Q: What does rev-vdW-DF2 give for the reaction Mo((CH3)3CN)2(N(CH3)2)2* → Mo((CH3)3CN)2(CH3NCH2)(N(CH3)2)* + H* on Mo(110) precovered with 24.0 B per nm² (1.75 nm² cell) (remark: this method missed its lab check on clean surfaces' barriers; the barrier may be too high, as the path starts above the reactants' lowest state; the search may have missed a lower arrangement of the layer)?
A: The activation barrier from the adsorbed reactant is 1.66 eV, the reverse activation barrier from the separately adsorbed products is 2.07 eV and the energy of the transition state relative to the gas-phase reactant is -2.27 eV.

Q: What does r2SCAN+rVV10//rev-vdW-DF2 give for the elementary step CH<sub>3</sub>C(O)NCH<sub>2</sub>* + * → CH<sub>3</sub>C(O)NCH* + H* on Ru(0001) (remark: the same calculation in rev-vdW-DF2 missed its lab check)?
A: The activation barrier from the adsorbed reactant is 0.46 eV and the energy of the transition state relative to the gas-phase reactant is -2.81 eV.